DFT results

Ge0.733Pt0.267Te (R3m, No. 160), substitutionally disordered alloy by r2SCAN+rVV10 -> atomic volume 24.2 Å³ per atom
α-tellurium dioxide, H interstitial, under the most favorable growth conditions for the defect by r2SCAN with HSE06 band edges -> defect formation enthalpy with the Fermi energy at midgap 0.60 eV